Na2LiCu3C6 (R32), on the lattice of Na2LiAu3C6 | DFT (PBEsol) | median of the optical transition energies 4.551 eV
ordered Ni3Si0.5Ge0.5 (No. 123), +2% strain along the [100] axis, no transverse cell relaxation | r2SCAN meta-GGA | mean nearest-neighbour (NN) spacing 2.456 Å | minimum first-shell distance around Si 2.439 Å | longest Si–neighbour distance in the first coordination sphere 2.500 Å
MnTiF6 (P-1), -2% biaxial strain in the (010) plane | DFT (PBEsol) | longest Ti–neighbour distance in the first coordination sphere 1.876 Å | strain along the (010) plane normal -0.921 %
Fe3As2O8 (P-1), +1% biaxial strain in the (001) plane | HSE06 hybrid DFT | longest As–neighbour distance in the first coordination sphere 1.705 Å | strain along the (001) plane normal -0.834 %
C4H7BrINTe2 (No. 9), P = 6 GPa | r2SCAN+D4 | hole effective mass (harmonic mean over directions) 1.581 m_0
MoPd5 (No. 189) | SevenNet-l3i5 (machine-learned potential) (remark: without LO-TO splitting) | highest phonon wavenumber at q = 0 (without LO–TO splitting) 195 cm^-1
AZTS (No. 112) | HSE06 hybrid DFT | calculated smallest direct gap 1.507 eV
Ni2AuIn2 (No. 156) | r2SCAN meta-GGA | cell parameter a 4.303 Å | c 5.252 Å | crystal density 10.72 g/cm3 | mean nearest-neighbour (NN) spacing 2.573 Å | minimum first-shell distance around In 2.520 Å | longest In–neighbour distance in the first coordination sphere 2.849 Å
ZnSc2O (R-3m) | RPA@r2SCAN | formation energy from the elements -1.64 eV per atom
Cs2KIrO6 (Fm-3m) | DFT (PBEsol) | average electron effective mass 1.04 m_0
NiPt3Si8 (No. 221), +2.4% equibiaxial strain in (110) | SCAN+rVV10 (remark: doubtful) | energy difference ΔE with respect to the unstrained lattice 11.04 meV/atom
BeCdSe2 (No. 122) | PET-MAD-S 1.6 (machine-learned potential) | B_0 61 GPa
MgPdGa (No. 107) | PET-OMat-S (machine-learned potential) | Hill-averaged shear modulus G_H 35.67 GPa | modulus of elasticity (Hill average) 93.77 GPa | C11 112.1 GPa | C12 89.37 GPa | C13 63.06 GPa | C33 107.7 GPa
Mo15Sn2Se19 (R-3c), -3% biaxial strain in the (0001) plane, other dimensions held | GFN1-xTB (tight binding) | energy difference ΔE with respect to the unstrained lattice 13.33 meV/atom | average in-plane normal stress (+ tensile, − compressive) -3.427 GPa
CaNiF6 (No. 148) | DFT (PBEsol) | C33 64.31 GPa | C44 32.89 GPa | v_L (polycrystal) 3.769 km/s | polycrystalline shear wave velocity 2.266 km/s | Debye temperature derived from elastic moduli 319.0 K
C6H8F4Hg2N2 (P-1) | rVV10 (remark: doubtful) | hole effective mass (harmonic mean over directions) 1.860 m_0
LuPt3Ge (P4mm) | MACE-MPA-0 (machine-learned potential) | lowest zone-center optical phonon frequency (negative if imaginary) 61.92 cm^-1
HgAsP (No. 156) | PET-OMat-S (machine-learned potential) (remark: doubtful: it relaxed to a cell whose proportions differ from the given one's by over 8%) | lowest zone-center optical phonon frequency (negative if imaginary) 11.35 cm^-1
cubic double perovskite barium yttrium niobate | DFT (PBEsol) | lowest zone-center optical phonon frequency (negative if imaginary) -103.2 cm^-1 | ⟨ε_∞⟩ 4.877 | direction-averaged n(0) 2.208 | birefringence n_∥ − n_⊥ relative to the optic axis 0.000
chalcopyrite cadmium tin diarsenide, +0.75% equibiaxial strain in (110) | DFT (PBEsol) | energy difference ΔE with respect to the unstrained lattice 0.876 meV/atom | average in-plane normal stress (+ tensile, − compressive) 0.742 GPa
Co2NiIn3 (No. 123) | PET-OMat-S (machine-learned potential) | B_0 115 GPa
Rb2MnI6 (Fm-3m), on the lattice of K2MnI6 | DFT (PBEsol) | magnetization M 0.35 Bohr magnetons per atom
delafossite ScCuO2 (R-3m), +4.5% biaxial strain in the (0001) plane, other dimensions held | DFT (PBEsol) | average electron effective mass 0.76 m_0
Nb2FeZn (P4/mmm) | DFT (PBEsol) | Debye temperature derived from elastic moduli 385.2 K